Calculated properties

## CaMnRuGe2 [I-4m2]
DFT-PBEsol results
remark: without LO-TO splitting
highest-frequency Γ mode without LO–TO splitting: 277 cm⁻¹